First-principles data

According to r2SCAN+rVV10, a C atom (bonded to 3 H and C; one of 2 alike) of intact adsorbed iPrOH on bare Mo(110) (coverage 0.89 per nm²) has a bond length C-H of 1.09 Å, a bond length C-C of 1.51 Å and a height above the adsorbate-free surface's top heavy atom of 3.9 Å.
At the r2SCAN+rVV10 level, a C atom (in C2H2; bonded to H and C, and to Al of the surface) of reacted C2H2 (turned into C2H3O (with OH from the slab, on Al)) on amorphous Al2O3 with 7.2 OH groups/nm² (coverage 0.90 per nm²) (remark: one small patch, and a learned potential made the glass; the surface is metastable, as it has a lower form; other products may be lower) shows a bond length C-H of 1.09 Å, a bond length C-C of 1.33 Å, a bond length C-Al (to the surface) of 1.95 Å and a height above the adsorbate-free surface's top heavy atom of 0.1 Å.
At the r2SCAN+rVV10 level, a C atom (in a molecule with no bond to the surface; bonded to H and 2 C; one of 2 alike) of intact adsorbed pyrrole on OH-terminated α-cristobalite SiO2(101) bearing 4.9 single Si–OH groups per square nanometer (coverage 0.61 per nm²) shows a bond length C-H of 1.08 Å, a shortest bond length C-C of 1.38 Å, a longest bond length C-C of 1.42 Å and a height above the adsorbate-free surface's top heavy atom of 2.8 Å.
According to r2SCAN+rVV10, a C atom (bonded to 3 H and N; one of 8 alike) of intact adsorbed Hf(NMe2)4 on fluorinated monoclinic HfO2(-111), with 18.3 F per nm² (coverage 0.76 per nm²) (remark: the surface is metastable, as it has a lower form; a bond of the surface opens) has a bond length C-H of 1.09 Å, a bond length C-N of 1.48 Å and a height above the adsorbate-free surface's top heavy atom of 1.8 Å.
At the r2SCAN+rVV10 level, a C atom (bonded to H and 2 N; C-N 1.32 to 1.34 Å) of intact adsorbed 1,2,4-triazole on clean Cu(111) surface (coverage 1.14 per nm²) shows a bond length C-H of 1.08 Å and a height above the adsorbate-free surface's top heavy atom of 4.2 Å.
At the r2SCAN+rVV10 level, a C atom (in C13H17HfO; bonded to 3 H and C; one of 2 alike) of the adsorbed product of the step N-H* + Hf(MeCp)2Me(OMe) → N-Hf(MeCp)2(OMe)* + CH4 on β-Si3N4(0001) (6.0 NH2/nm², 6.0 NH/nm²) (coverage 0.67 per nm²) (remark: the product may have lower forms) shows a bond length C-H of 1.09 Å, a bond length C-C of 1.49 Å and a height above the adsorbate-free surface's top heavy atom of 4.0 Å.
According to r2SCAN+rVV10, a C atom (in C2H3O; bonded to 3 H and C) of reacted acetic acid (split into C2H3O (on Ir and O) and OH (on Ir)) on Ir(111), with a quarter layer of O in fcc hollows (2×2) (coverage 0.98 per nm²) (remark: other products may be lower) has a bond length C-H of 1.09 Å, a bond length C-C of 1.49 Å and a height above the adsorbate-free surface's top heavy atom of 2.9 Å.
According to r2SCAN+rVV10, a C atom (in C2H5O; bonded to 3 H and C) of reacted MeCHO (turned into C2H5O (with H from the slab, on Si)) on H-terminated Si(100)-(2×1) (one H per dimer atom) (coverage 0.85 per nm²) (remark: other products may be lower) has a bond length C-H of 1.09 Å, a bond length C-C of 1.51 Å and a height above the adsorbate-free surface's top heavy atom of 3.3 Å.